{"compound": "DyIrGe2", "space_group": "Immm", "method": "DFT-r2SCAN", "formation energy [eV per atom]": -0.88}
{"compound": "Co5Zr2B4", "space_group": "Fmmm, #69", "method": "DFT-r2SCAN", "formation energy [eV per atom]": -0.47}